Calculated properties

crystal; space group; system; method; remark; surface energy [J/m²]
(100)-oriented Sc2Si3 surface; No. 43; -; r2SCAN meta-GGA; -; 1.1
(210)-oriented Ti2Nb2O9 surface; No. 59; -; r2SCAN meta-GGA; may be polar; 0.8
(101)-oriented CuGaGe2P4 surface; No. 121; -; r2SCAN meta-GGA; may be polar; 1.0
Sr3Al2O6; R-3c; (12-32) surface; r2SCAN meta-GGA; -; 1.3
(10-14)-oriented KBiTe2 surface; No. 166; -; r2SCAN+rVV10; -; 0.3
(001)-oriented LiMg2InSb4 surface; No. 7; -; r2SCAN meta-GGA; -; 0.4
(201)-oriented Li3Mg2In3 surface; No. 115; -; r2SCAN meta-GGA; -; 0.6
(20-21)-oriented MoIr surface; No. 187; -; r2SCAN meta-GGA; -; 3.0